Formula, Space group, Case, Theory, Result, observed
rhombohedral AgNOF₆, R3, -, r²SCAN+D4, calculated density 3.61 g/cm^3, -
tetragonal ZnNi(CN)₄, P4₂/mmc, -, r²SCAN, static dielectric constant 2.1, -
orthorhombic Ni₂Ge, -, -, r²SCAN, formation enthalpy -0.26 eV/atom, formation enthalpy -26.3 kcal/mol (298 K)
orthorhombic SrPbTi₂O₆, Pmc2₁, wavelength: 1064, "at 1064 nm, r²SCAN carried to HSE06's gap by Miller's rule", effective NLO coefficient at 1064 nm for optimised phase-matching angles 5.81 pm/V; phase-matched second-harmonic figure of merit d_eff²/n³ at a fundamental wavelength of 1064 nm 2.66 pm²/V²; powder d_eff (λ = 1064 nm) 10.13 pm/V; maximum second-order NLO coefficient d with the second harmonic co-polarized with the 1064 nm pump 16.01 pm/V, -
BaZn4As2, Cmmm, -, r²SCAN+rVV10, solar absorption efficiency of a flat surface 54 %; LSPR quality factor −ε′/ε″ (λ = 1550 nm) 0.79; optical reflectivity at a wavelength of 1550 nm 59 %; light transmittance τ_v of a layer of thickness 10 nm under daylight illumination 29 %; variation of reflectance R with polarisation at 1550 nm 52 points; intermediate-to-maximum principal plasma frequency ratio 0.89, -
orthorhombic K₄CaZnSe₄, I222, -, r²SCAN, calculated density 2.98 g/cm^3; energy relative to competing phases 57 meV/atom; cohesive energy of the solid 3.13 eV/atom, -
tetragonal CeThO₄, P4/mmm, -, r²SCAN+D4, total magnetic moment per atom 0.00 μB/atom, -
cubic PtInTe, F4̄3m, "wavelength: 633, thickness: 10", "PBEsol, for the best-conducting or the mean polarisation", energy of the first plasmon for the polarisation of highest conductivity or averaged over polarisations 1.00 eV, -